formula; space group; theory; result
FePb; P6/mmm, No. 191; PBEsol; formation energy 0.3 eV/atom
Ba₃Zn; P4/mmm, No. 123; BEEF-vdW; volume 49 Å³/atom